Calculated properties

r2SCAN+rVV10 gives a gain peak (mostly the bend of OH bonded to two Al and Ru) in the infrared difference spectrum (after less before, reacting groups only, field normal to the surface, 20 cm-1 line width) of the step Ru(chd)(CO)3 → Ru(chd)(CO)2* + CO (chd = 1,3-cyclohexadiene) on hydroxyl-terminated α-Al2O3(0001) (15.3 μ-OH/nm²) (slab model with a cell area of 1.4 nm²) (remark: not checked against measurements; the product may have lower forms) an infrared intensity gained (per cell, as that of one line of the same height) of 39 km/mol.

r2SCAN+rVV10 gives a gain peak (mostly the C-H stretch of CH3 bonded to N; the higher in wavenumber of 2 such) in the infrared difference spectrum (after less before, reacting groups only, field normal to the surface, 20 cm-1 line width) of the step SiMe3(NMe2) → SiMe3* + NMe2* on bare aluminum (111) substrate (slab model with a cell area of 1.1 nm²) (remark: not checked against measurements; the product may have lower forms) an infrared intensity gained (per cell, as that of one line of the same height) of 31 km/mol.

r2SCAN+rVV10 gives a gain peak (mostly the O-H stretch of hydrogen-bonded OH bonded to Sn) in the infrared difference spectrum (after less before, reacting groups only, field normal to the surface, 20 cm-1 line width) of the step O-SnMe3* + H2O → O-SnMe2(OH)* + CH4 (earlier: SnMe4 binds at O-H and loses Me as CH4) on amorphous InGaZnO4 with 6.9 OH/nm² (slab model with a cell area of 1.2 nm²) (remark: not checked against measurements; one small patch, and a learned potential made the glass; the product may have lower forms) an infrared intensity gained (per cell, as that of one line of the same height) of 14 km/mol.

r2SCAN+rVV10 predicts that a gain peak (mostly the rock of CH3 bonded to N) in the infrared difference spectrum (after less before, reacting groups only, field normal to the surface, 20 cm-1 line width) of the step O-HfCl3* + Me2NNH2 → O-HfCl2(NHNMe2)* + HCl (earlier: HfCl4 binds at O-H and loses Cl as HCl) on (101) surface of α-cristobalite SiO2 with 4.9 Q³ silanols/nm² (slab model with a cell area of 1.6 nm²) (remark: not checked against measurements; the product may have lower forms) has an infrared intensity gained (per cell, as that of one line of the same height) of 2.0 km/mol.

r2SCAN+rVV10 predicts that a gain peak (mostly the Mo-O stretch of O bonded to Mo) in the infrared difference spectrum (after less before, reacting groups only, field normal to the surface, 20 cm-1 line width) of the step MoO2Cl2 → MoO2Cl* + Cl* on bare beta-Ga2O3 (010) (slab model with a cell area of 1.4 nm²) (remark: not checked against measurements; other bonds also changed, which the equation doesn't show; the product may have lower forms) has an infrared intensity gained (per cell, as that of one line of the same height) of 61 km/mol.

r2SCAN+rVV10 gives a gain peak (mostly the umbrella of CH3 bonded to In) in the infrared difference spectrum (after less before, reacting groups only, field normal to the surface, 20 cm-1 line width) of the step InMe3 → InMe2* + Me* on bare rhodium (111) substrate (slab model with a cell area of 1.0 nm²) (remark: not checked against measurements; the product may have lower forms) an infrared intensity gained (per cell, as that of one line of the same height) of 11 km/mol.

r2SCAN+rVV10 predicts that a gain peak (mostly the symmetric N-H stretch of NH2 bonded to Si) in the infrared difference spectrum (after less before, reacting groups only, field normal to the surface, 20 cm-1 line width) of the step NH3(g) → NH2* + H* (at the two atoms of one dimer (bare Si and bare Si)) on (2×1) reconstruction of clean Si(001) (slab model with a cell area of 2.4 nm²) (remark: not checked against measurements; the product may have lower forms) has an infrared intensity gained (per cell, as that of one line of the same height) of 7.8 km/mol.